Computed values

Rh(111) at 200 °C | PBE | d-band centre: -1.98 eV | lowest exchange energy with the second layer: 0.00 eV | C-O stretch of atop CO: 2029 cm⁻¹ | desorption temperature: 536 K | CO coverage: 0.75 ML